Simulation summary

When near-interface O vacancy in Al2O3/GaN(0001) (N-face (000-1) GaN/a-Al2O3 interface 2, site 1.1 Å into the Al2O3, bonded to 3 Al) is calculated with TASK (remark: one site in one model; the glass itself may hold the carrier; a nearby site is lower; a lower state of another sort isn't counted; a lower structure may be missing; the same calculation in HSE06 missed its lab check), the ε(+2/+1) − E_VBM, GaN is 0.59 eV.